Simulation summary

* Cu2CoScO5 (Pc, monoclinic): r²SCAN+U maximum local moment m_max 2.56 μB, Js 0.00 T, energy change from FM to the most stable non-FM ordering -12 meV per magnetic atom
* népouite (Ni3Si2O5(OH)4) (P31m, trigonal): r²SCAN+U (remark: the magnetic order is undecided) maximum local moment m_max 1.71 μB, Js 0.39 T, energy change from FM to the most stable non-FM ordering 0.0 meV per magnetic atom
* MgCr3Se4 (Pm-3m, cubic): r²SCAN (remark: the magnetic order is undecided) maximum local moment m_max 3.67 μB, Js 0.30 T, magnitude of the spin polarization at the Fermi level 34 %, energy change from FM to the most stable non-FM ordering -3 meV per magnetic atom
* SrFeSi2O6 (I4/m, tetragonal): r²SCAN+U maximum local moment m_max 3.44 μB, Js 0.00 T, energy change from FM to the most stable non-FM ordering -14 meV per magnetic atom
* PdNbO4 (I41md): r²SCAN maximum local moment m_max 0.62 μB, Js 0.17 T, energy change from FM to the most stable non-FM ordering 13.3 meV per magnetic atom
* VI2 (Pnnm, orthorhombic): r²SCAN+U+rVV10 maximum local moment m_max 2.69 μB, Js 0.37 T, energy change from FM to the most stable non-FM ordering 4 meV per magnetic atom
* GeVO4 (Cmmm): r²SCAN maximum local moment m_max 0.76 μB, Js 0.00 T, energy change from FM to the most stable non-FM ordering -24 meV per magnetic atom
* Li2MnF3 (P4/mmm, tetragonal): HSE06 maximum local moment m_max 4.34 μB, Js 0.00 T, energy change from FM to the most stable non-FM ordering -94 meV per magnetic atom
* Mn2Te2Se (P63/mmc): r²SCAN+rVV10 maximum local moment m_max 4.10 μB, energy change from FM to the most stable non-FM ordering 38 meV per magnetic atom
* Nb2Fe (P42/mnm, tetragonal): r²SCAN maximum local moment m_max 2.63 μB, Js 0.00 T, magnitude of the spin polarization at the Fermi level 0.00 %, energy change from FM to the most stable non-FM ordering -42.7 meV per magnetic atom
* CuMg2O3 (Immm): r²SCAN+U maximum local moment m_max 0.68 μB, Js 0.00 T, energy change from FM to the most stable non-FM ordering -113 meV per magnetic atom
* ScFe (Pmc21, orthorhombic): r²SCAN (remark: the magnetic order is undecided) maximum local moment m_max 2.49 μB, Js 0.55 T, magnitude of the spin polarization at the Fermi level 7 %, energy change from FM to the most stable non-FM ordering 3 meV per magnetic atom
* Mn2Au2O5 (P-1, triclinic): r²SCAN+U (remark: the magnetic order is undecided) maximum local moment m_max 3.39 μB, Js 0.66 T, magnitude of the spin polarization at the Fermi level 1 %, energy change from FM to the most stable non-FM ordering 0.0 meV per magnetic atom
* NbMnAuSnSi (Pmc21, orthorhombic): r²SCAN maximum local moment m_max 3.03 μB, Js 0.30 T, magnitude of the spin polarization at the Fermi level 9 %, energy change from FM to the most stable non-FM ordering 8 meV per magnetic atom
* CoNiIr3In2 (Aem2, orthorhombic): r²SCAN maximum local moment m_max 2.15 μB, Js 0.43 T, magnitude of the spin polarization at the Fermi level 20 %
* InRuO4 (Pnc2, orthorhombic): r²SCAN maximum local moment m_max 1.39 μB, Js 0.00 T, energy change from FM to the most stable non-FM ordering -122 meV per magnetic atom
* Y8Si (C2/m): r²SCAN maximum local moment m_max 0.42 μB, Js 0.00 T, magnitude of the spin polarization at the Fermi level 0.00 %, energy change from FM to the most stable non-FM ordering -21 meV per magnetic atom
* TiNb2Fe4Al (P4/mmm, tetragonal): GGA-PBEsol (remark: the magnetic order is undecided) maximum local moment m_max 0.36 μB, Js 0.00 T, magnitude of the spin polarization at the Fermi level 0.00 %, energy change from FM to the most stable non-FM ordering -1 meV per magnetic atom
* Mn2Ni2GaAs (P21/m): r²SCAN maximum local moment m_max 3.90 μB, Js 0.00 T, magnitude of the spin polarization at the Fermi level 0.00 %, energy change from FM to the most stable non-FM ordering -12 meV per magnetic atom
* CrIr2 (Cmcm, orthorhombic): r²SCAN maximum local moment m_max 2.61 μB, Js 0.14 T, magnitude of the spin polarization at the Fermi level 9 %, energy change from FM to the most stable non-FM ordering -175 meV per magnetic atom
* CuZrSbO5 (Cc, monoclinic): r²SCAN+rVV10 maximum local moment m_max 0.64 μB, magnitude of the spin polarization at the Fermi level 0.00 %, energy change from FM to the most stable non-FM ordering -25 meV per magnetic atom
* Ca9Nb7O24 (P-1): r²SCAN maximum local moment m_max 0.32 μB, Js 0.02 T, magnitude of the spin polarization at the Fermi level 41 %
* Mn3FeTe6 (P-31c, trigonal): r²SCAN maximum local moment m_max 4.07 μB, Js 0.32 T, magnitude of the spin polarization at the Fermi level 76 %, energy change from FM to the most stable non-FM ordering -42 meV per magnetic atom
* Sr3MnO5 (P4cc, tetragonal): r²SCAN+U (remark: the magnetic order is undecided) maximum local moment m_max 2.34 μB, Js 0.25 T, energy change from FM to the most stable non-FM ordering 1 meV per magnetic atom
* Na4CuO3 (Cm): r²SCAN+U maximum local moment m_max 0.49 μB, Js 0.00 T, energy change from FM to the most stable non-FM ordering -3 meV per magnetic atom
* V9Fe4B2 (Cmmm, orthorhombic): r²SCAN maximum local moment m_max 2.34 μB, Js 0.00 T, magnitude of the spin polarization at the Fermi level 0.00 %
* Li7O2 (P-3m1, trigonal): r²SCAN (remark: the magnetic order is undecided) maximum local moment m_max 0.02 μB, Js 0.04 T, magnitude of the spin polarization at the Fermi level 8 %
* LaMnHfO5 (P21): r²SCAN+U maximum local moment m_max 3.35 μB, Js 0.00 T, energy change from FM to the most stable non-FM ordering -2 meV per magnetic atom
* Mn3CoSb5 (P3m1, trigonal): r²SCAN+rVV10 (remark: the magnetic order is undecided) maximum local moment m_max 3.86 μB, Js 0.72 T, magnitude of the spin polarization at the Fermi level 21 %, energy change from FM to the most stable non-FM ordering 0.0 meV per magnetic atom
* W3Ru3Cd (Cm, monoclinic): r²SCAN (remark: the magnetic order is undecided) maximum local moment m_max 0.26 μB, Js 0.00 T, magnitude of the spin polarization at the Fermi level 0.00 %, energy change from FM to the most stable non-FM ordering 1 meV per magnetic atom
* Sr6Nb4O15 (C2/c, monoclinic): r²SCAN maximum local moment m_max 0.25 μB, Js 0.00 T, magnitude of the spin polarization at the Fermi level 0.00 %, energy change from FM to the most stable non-FM ordering -5.2 meV per magnetic atom
* CoIr2O4 (Fd-3m, cubic): r²SCAN+U maximum local moment m_max 2.50 μB, Js 0.00 T, energy change from FM to the most stable non-FM ordering -6 meV per magnetic atom